Task: estimate the r2SCAN molecular dynamics result for the recoil ejection of TiCl3 from the surface of initially bare TiN(100), then modified (N replaced by 3 Cl: 5.6 per nm²) (kick along the outward normal to the group TiCl3 as a whole, which has 2 Ti-Cl bonds to the surface and whose Ti lies 1.39 Å below the highest atom, 0.71 nm² cell at 0 K) (remark: not checked against measurements; may be off, as the trajectory didn't conserve energy well).
Answer: outward kinetic energy left to the TiCl4 once it has escaped (estimated after a recoil of 0.7788 eV) 0.02 eV